Calculated properties

At the PBEsol+D3(BJ)-ATM level, L10 VPt (-2% uniaxial strain along [001]) shows a lowest optical phonon at the zone centre (negative if imaginary) of 193.4 cm⁻¹.

According to MACE-MPA-0 (machine-learned potential), Ta2WMoC4 in Pmm2 has a lowest optical phonon at the zone centre (negative if imaginary) of 77.59 cm⁻¹.

At the PBEsol level, Sn3SbO4F3 in R3 shows a lowest optical phonon at the zone centre (negative if imaginary) of 50.77 cm⁻¹, a mean electronic relative permittivity of 4.535, a long-wavelength refractive index (mean over directions) of 2.130 and a birefringence (extraordinary less ordinary index) of 0.213.

At the HSE06 level, InY2AlN4 in I-4 shows a lowest optical phonon at the zone centre (negative if imaginary) of 159.0 cm⁻¹.

At the PBEsol level, Ga3Al3N2Sb4 in P3m1 shows a lowest optical phonon at the zone centre (negative if imaginary) of 27.57 cm⁻¹.

According to HSE06, Na3LuF6 in R3 has a lowest optical phonon at the zone centre (negative if imaginary) of 126.7 cm⁻¹.

According to rVV10, Hf3S2 in I4/mmm has a lowest optical phonon at the zone centre (negative if imaginary) of 84.14 cm⁻¹.

According to LDA, Mg4RhAg in P4/mmm has a lowest optical phonon at the zone centre (negative if imaginary) of 66.32 cm⁻¹.

At the PBEsol level, Hf2V3Ni in R-3m shows a lowest optical phonon at the zone centre (negative if imaginary) of 124.5 cm⁻¹.

At the r²SCAN level, RaSr2Se3 in P-3m1 (-1% biaxial strain in the (11-20) plane) shows a lowest optical phonon at the zone centre (negative if imaginary) of 59.16 cm⁻¹, a mean electronic relative permittivity of 4.739 and a long-wavelength refractive index (mean over directions) of 2.177.

At the PBEsol level, Mg2Zn2S3Se in P3m1 shows a lowest optical phonon at the zone centre (negative if imaginary) of 39.83 cm⁻¹.

At the r²SCAN level, Sc4SbTe4 in C2/m (-3% uniaxial strain along [001]) shows a lowest optical phonon at the zone centre (negative if imaginary) of 66.22 cm⁻¹.

According to HSE06+D3(BJ), ZrTiS6 in Pm (+1.8% shear strain between [010] and [001]) has a lowest optical phonon at the zone centre (negative if imaginary) of 85.10 cm⁻¹.

According to PBEsol, Ge7SSe5Te in R3m has a lowest optical phonon at the zone centre (negative if imaginary) of 33.81 cm⁻¹, a mean lattice thermal conductivity at 300 K of 1.723 W/(m K), a lattice thermal conductivity across the c axis at 300 K of 1.927 W/(m K), a lattice thermal conductivity along the c axis at 300 K of 1.315 W/(m K) and a mean lattice thermal conductivity at 300 K with a single isotope of each element of 1.739 W/(m K).

According to PET-OMAD-S (machine-learned potential), Pt2Mo-type MoNi2 in Immm (-4.5% biaxial strain in the (001) plane) has a lowest optical phonon at the zone centre (negative if imaginary) of 199.1 cm⁻¹.

At the vdW-DF2 level, Ba2Au in P-3m1 shows a lowest optical phonon at the zone centre (negative if imaginary) of 58.00 cm⁻¹.

According to PBEsol, Sr3Hf2PbO9 in P-3m1 (on the lattice of Ba3Hf2PbO9) has a lowest optical phonon at the zone centre (negative if imaginary) of -136.2 cm⁻¹, a mean electronic relative permittivity of 4.721, a long-wavelength refractive index (mean over directions) of 2.173 and a birefringence (extraordinary less ordinary index) of -0.004.

According to rigid-ion Morse (force field), Zn2GeO4 in I-42m (remark: doubtful: it relaxed to a cell whose proportions differ from the given one's by over 8%) has a lowest optical phonon at the zone centre (negative if imaginary) of 190.6 cm⁻¹.

According to PET-OMat-S (machine-learned potential), NaCeOsH6 in F-43m (at 8 GPa) has a lowest optical phonon at the zone centre (negative if imaginary) of 141.4 cm⁻¹.

At the r²SCAN level, CuAlSnSe4 in I-4 (+1% biaxial strain in the (001) plane) shows a lowest optical phonon at the zone centre (negative if imaginary) of 66.54 cm⁻¹.

At the r²SCAN level, TeS in P1 (-3% biaxial strain in the (001) plane) (remark: doubtful: it relaxed to a cell whose proportions differ from the given one's by over 8%) shows a lowest optical phonon at the zone centre (negative if imaginary) of 49.48 cm⁻¹, a mean electronic relative permittivity of 10.98 and a long-wavelength refractive index (mean over directions) of 3.313.

According to r²SCAN, zinc-blende BeS (+2% biaxial strain in the (110) plane, other dimensions held) has a lowest optical phonon at the zone centre (negative if imaginary) of 520.1 cm⁻¹.

According to PET-OMAD-S (machine-learned potential), Ni3Sn in P63/mmc has a lowest optical phonon at the zone centre (negative if imaginary) of 99.60 cm⁻¹.

According to HSE06, Rb4ZnSb2 in R-3m has a lowest optical phonon at the zone centre (negative if imaginary) of 22.48 cm⁻¹.